First-principles data

compound  space group  case  functional  remark  result
InAlP2 (P-4m2) with a substitutional Mg concentration of 3.4×10²⁰/cm³ (3.12% of In lattice sites)  -  ordered alloy, periodic dopants in charge state q = 0, undoped lattice parameters from r2SCAN, w/o SOC  LAK on r2SCAN geometries  the same calculation in HSE06 missed its lab check  calculated energy gap change of the dopant-free host with an equal number of holes in a homogeneous neutralizing background 0.012 eV; optical effective mass m*_opt of the dopant-free host with as many holes and a uniform neutralizing background 0.637 m_0; unscreened plasma frequency ħω_p (undoped host, same hole density, compensating jellium) 0.858 eV
diamond-cubic Ge  Fd-3m  B on Ge's site next to N on Ge's site, net spin 0 μB at charge 0 and 1 μB at charge -1  hybrid DFT (HSE06)  the pair isn't bound at some charges; such barriers missed their lab check, and real ones can be far lower  nonradiative electron capture barrier in the Marcus approximation, charge state 0 before capture 0.05 eV; hole capture barrier from Marcus theory (initial charge state -1) 0.97 eV
protonolysis intermediate (Ta(OH)2I3 + H2O → Ta(OH)3I2 + HI, gas phase)  -  spin singlet, having only the reactant's H-O and the product's Ta-O among the reacting bonds  r2SCAN-D4//ωB97X-D3(BJ)  not checked against measurements  ΔH_298 with respect to the isolated reactants -34.2 kJ/mol
gas-phase dissociative electron attachment e⁻ + SbCl2(OSiMe3) → SbCl(OSiMe3)⁻ + Cl  -  -  PBE0-D3(BJ)//ωB97X-D3(BJ)  not checked against measurements  thermodynamic energy threshold E_thr at 0 K 2.07 eV
MeCpH(ads) → MeCp(ads) + H(ads) on Ir(100)  -  MeCpH: 1-methylcyclopentadiene  rev-vdW-DF2  this method missed its lab check  transition-state energy relative to the adsorbed reactant 0.33 eV; apparent activation barrier, referenced to the gas-phase reactant -2.76 eV
splitting of surface-bound SiHCl3 into surface-bound SiHCl2 and Cl on the Co/Si-terminated (100) face of CoSi already carrying 20.5 adsorbed cobalt atoms per square nanometer  -  in-plane cell area 1.17 nm²  RPBE//rev-vdW-DF2  further bonds break past the saddle  apparent activation barrier, referenced to the gas-phase reactant 0.89 eV
AlAs (F-43m) at 6.25% Sn occupancy of the Al site (1.4×10²¹ Sn atoms per cm³)  -  periodically repeated neutral dopants, lattice constants fixed at the undoped r2SCAN values, no SOC  TASK on r2SCAN geometries  not checked against measurements; its carriers are neither clearly free nor bound  ΔEV on doping (host-core aligned) -0.033 eV; Bloch character retained by the valence band edge 98 %; Sn contribution to the valence band maximum 2.3 %; minority-spin VBM minus majority-spin VBM 0.031 eV; ΔEC on doping (host-core aligned) -0.081 eV; conduction-band-edge spectral weight after doping 99 %
amorphous In-Zn oxide (In:Zn = 5:1)  -  In atom (bonded to 5 O; 3.26 Å from the defect) at interstitial H (charge -1; as H on metal; nearest metals In at 1.7 Å, In at 2.5 Å, In at 3.1 Å, In at 3.3 Å and In at 3.4 Å)  HSE06 on r2SCAN geometries  such values missed their lab check, which had only other elements; a learned potential made the glass; usually not the lowest form at this charge; includes a lasting rearrangement of the glass  ¹¹⁵In nuclear quadrupole coupling constant (C_Q) -220 MHz
4H-SiC  -  pair made of a Ti-for-Si substitution and a S-for-C substitution, 4H polytype, charge +1, spin 1/2, on the quasi-cubic site of C and the quasi-cubic site of Si, about Cs symmetry, nucleus: Si with 4 C at 1.83 to 1.91 Å, 3.23 Å from the atom with the most spin, mean of 2 alike  hybrid DFT (HSE06)  not fully relaxed; the isotropic part lacks core polarization  ²⁹Si isotropic hf coupling (Axx + Ayy + Azz)/3 -11.4 MHz; anisotropic ²⁹Si hyperfine constant b (A∥ = a + 2b) -0.95 MHz
2H-MoS2  -  pair made of a C-for-S substitution and a C-for-S substitution, 2H polytype, at the measured lattice, charge -2, D3h symmetry, local vibrational mode: the highest of 4, shared by the defect's C and C  hybrid DFT (HSE06)  -  harmonic frequency ω 766 cm⁻¹
wurtzite Al0.67Sc0.33N(0001) grown on Pt(111) and capped with Pd(111), under short-circuit conditions  -  8 cation planes thick, ordered alloy with zigzag chains of the rarer cation, fcc Pt and fcc Pd strained to fit the film, abrupt single-domain model, polarized away from the top interface, planes counted from the interface that the polarization points away from  r2SCAN+rVV10  not checked against measurements  out-of-plane polar cation–anion displacement in cation layer 7 0.51 angstrom; out-of-plane polar cation–anion displacement in cation layer 8 0.56 angstrom
aluminum arsenide (AlAs)  F-43m  interstitial zinc at the 30° Shockley partial with an arsenic core, Burgers vector 1/6⟨112⟩, line along ⟨110⟩, glide plane (111), core structure: glide set, with its core atoms paired along the line, one defect per 16.1 Å of line  DFT (r2SCAN)  -  dNN(Zn) at the dislocation core, q = 0 2.34 angstrom; Löwdin Q(Zn), core site, charge state 0 1.20 e; distance from the dislocation core center to the most stable site, q = 0 1.0 angstrom; excess Voronoi volume of its most stable site in the clean dislocation core, for charge state 0 1.7 %
aluminum nitride (AlN)  -  pair made of a Zr-for-Al substitution and a S-for-N substitution, charge 0, spin 1, about C3v symmetry, nucleus: Zr with 4 N at 2.12 to 2.46 Å and 1 S at 2.43 Å, part of the defect and with the most spin  PBEsol on HSE06 geometries  hardly checked against measurements for such a metal; much of the isotropic part may be the PAW potential's error; the isotropic part is numerically unsure by about 3 MHz; the orbital term is left out, and may be large; the isotropic part lacks core polarization  isotropic hyperfine parameter a for zirconium-91 52.7 MHz
amorphous indium zinc oxide with an atomic In:Zn ratio of 1:3  -  In atom (bonded to 5 O at 2.04 to 2.21 Å), quenched structure 5, no defects  HSE06 on r2SCAN geometries  such values missed their lab check, which had only other elements; a learned potential made the glass; the sign means little, as η is near 1  ¹¹⁵In nuclear quadrupole coupling constant (C_Q) 311 MHz
the reaction SiClI3* → SiI3* + Cl* on Si-terminated Mo5Si3(110)  -  -  harmonic transition-state theory on optB88-vdW//rev-vdW-DF2  the same calculation in rev-vdW-DF2 missed its lab check on barriers  log₁₀ of the forward rate constant kf (s⁻¹) at 200 °C 6.8; log₁₀ of the forward rate constant kf (s⁻¹) at 300 °C 7.9; log₁₀ of the forward rate constant kf (s⁻¹) at 400 °C 8.6; log10 kb (s⁻¹ per site, unit coverages) at 300 °C 4.9; log10 of the probability of reaction per surface impingement from the gas at 300 °C 0.0
θ-Al2O3  C2/m  Si on Al's site next to interstitial H, charge 0, C1 symmetry, atom: the defect's H, with 1 Si and 1 Al as neighbours  DFT (r2SCAN)  -  largest eigenvalue of the on-site force-constant matrix (all other atoms held fixed) 17.9 eV/Å²; on-site force constant along the intermediate principal axis (all other atoms fixed) 11.1 eV/Å²; on-site IFC (softest axis, other atoms fixed) 6.20 eV/Å²; harmonic ZPE(H) − ZPE(D) 94 meV
surface-hydroxylated anatase TiO2(001) (4.7 OH_t/nm²)  -  reacted NEt3 (turned into C6H16N (with H from the slab, with no bond to the surface)), surface coverage 0.78 nm⁻²  r2SCAN on r2SCAN+rVV10 geometries  the real surface's full reconstruction is left out; other products may be lower  change in the vacuum energy level from the adsorbate-free to the adsorbate-covered surface -1.58 eV
C  Fd-3m  Si on C's site next to interstitial C, in its lowest form at each charge  hybrid DFT (HSE06)  -  defect relaxation volume in charge state +1 at EF = E_VBM 18.9 Å^3; relaxation volume in charge state +1 with the Fermi level at the conduction band minimum 19.8 Å^3; lower bound over defect orientations of the formation energy change per unit tensile biaxial strain in the (001) plane, charge +1, Fermi level at VBM -1141 meV/%; maximum dE_f/dε over defect orientations for biaxial tensile strain in the (001) plane, q = +1, EF at the VBM -652 meV/%; strain derivative of the defect formation energy for uniaxial stress along [110] (tensile strain positive), charge state +1, EF at the VBM, minimum over defect orientations -600 meV/%; maximum strain derivative of the defect formation energy over orientations, uniaxial tension along [110], charge state +1, Fermi level at the VBM -274 meV/%
bare TiC(100) surface  -  ordered monolayer of the phosphonic acid C8H19O3P (R-PO(OH)2 → RPO3H* + ½ H2, R = octyl)  optB88-vdW on rev-vdW-DF2 geometries  this kind of calculation missed its lab check  grafting density giving the lowest per-molecule energy (of 3.06, 3.57 and 4.29) 3.57 molecules/nm²
zincblende ZnO with 2.08% Ce and 2.08% charge-compensating vacancies on the cation sublattice  -  fully relaxed, single Zn46CeO48 SQS  r2SCAN+rVV10  -  cell volume divided by the number of cation sites 23.39 Å^3
beta-Ga2O3  C2/m  Be on Ga's site next to Mg on Ga's site, charge -1, spin 1/2, on the Ga site with 4 O at a mean 1.84 Å and the Ga site with 6 O at a mean 2.00 Å, about C1 symmetry, nucleus: Ga with 4 O at 1.83 to 1.86 Å, 3.53 Å from the atom with the most spin  hybrid DFT (HSE06)  -  e²qQ/h for ⁶⁹Ga -18.3 MHz; ηQ 0.58; net spin within the atom's Voronoi cell -0.001 electrons; PAW-sphere s spin population of the atom -0.001 electrons; integrated p spin density inside the atomic PAW sphere -0.001 electrons; Nd↑ − Nd↓ in the atom's PAW sphere 0.001 electrons
bare (110) surface of GaAs  -  etch step (*As)2(*AsH)GaF → the surface without it + GaF(g) (GaF leaving; once the site has reacted with 1 HF), simulation cell of 1.35 nm²  r2SCAN+rVV10  not checked against measurements; it's only for a move to another site  reaction energy with the products still on the surface, before desorption 1.69 eV
gas-phase dissociative ionization e⁻ + Hf(NH2)2(NMe2) → Hf(NH2)2 + NMe2⁺ (rearranged) + 2 e⁻  -  -  ωB97M-V//ωB97X-D3(BJ)  not checked against measurements; the spin-orbit correction may lower a closed shell slightly too much  thermodynamic energy threshold E_thr at 0 K 9.46 eV
wurtzite AlN with Ti on 8.33% of the cation sites and C on 8.33% of the anion sites  -  stress-free, one quasi-random Al44Ti4C4N44 cell, uniform polarization reversal through the layered hexagonal structure  DFT (LDA)  the same calculation in r2SCAN+rVV10 missed its lab check; real films switch at far lower fields  forward-switching intrinsic Ec, from the steepest gradient of the energy–polarization path 20.5 MV/cm; intrinsic coercive field from the maximum slope of the switching path, backward 19.3 MV/cm